Calculated properties

When Se-site As (site 2 of 2) in RbKLi2Se2 [P4mm, #99] (1/8 substitution) is calculated with HSE12, the net spin moment of the cell is 1 μB and the largest spin moment on one atom is 0.458 μB.